Computed values

## ligand-exchange pathway from W(CH3)6 + Si2H6 to WH(CH3)5 + CH3SiH2SiH3 in the gas phase
r²SCAN-D4//ωB97X-D3(BJ) results
remark: not checked against measurements
ΔH_rxn at 298 K: -44.0 kJ/mol